PBEsol run on LiTiCoSn (space group F-43m) finished: c44 = 86.24 GPa, ν_VRH = 0.258, speed of sound (longitudinal, polycrystalline) = 5.801 km s⁻¹, transverse wave speed cT in a polycrystalline solid = 3.312 km s⁻¹, elastic Debye temperature θD = 457.9 K
PBEsol run on Sc2RuAu intermetallic (space group Fm-3m, no. 225), on the lattice of Sc2RuPd finished: c44 = 67.17 GPa, ν_VRH = 0.404, speed of sound (longitudinal, polycrystalline) = 4.736 km s⁻¹, transverse wave speed cT in a polycrystalline solid = 1.898 km s⁻¹, elastic Debye temperature θD = 251.5 K
MACE-MPA-0 (machine-learned potential) run on Ni4In3Sn3Sb2 (nickel indium tin antimonide) (space group R3m, no. 160) finished: c44 = 36.03 GPa, ν_VRH = 0.325, speed of sound (longitudinal, polycrystalline) = 3.772 km s⁻¹, transverse wave speed cT in a polycrystalline solid = 1.920 km s⁻¹, elastic Debye temperature θD = 233.3 K
PET-OMat-S (machine-learned potential) run on CoNi3Cu2 intermetallic (space group P-3m1, no. 164) finished: c44 = 63.92 GPa, ν_VRH = 0.309, speed of sound (longitudinal, polycrystalline) = 5.579 km s⁻¹, transverse wave speed cT in a polycrystalline solid = 2.933 km s⁻¹, elastic Debye temperature θD = 437.6 K